Within r2SCAN with HSE06 band edges, a Si-site vacancy (VSi) in Cu₂ZnSiTe₃S [Cm] is found to have a charge-state transition level (2+/+) referenced to the VBM of 0.25 eV and a charge-state transition level (2+/+) under the CBM of 0.86 eV.
A Li antisite on the Ge site (LiGe) in Li₂SrGeS₄ [I-42m] was studied in r2SCAN with HSE06 band edges, where its charge-state transition level (-/3-) referenced to the VBM equals 2.24 eV and its charge-state transition level (-/3-) under the CBM equals 1.00 eV.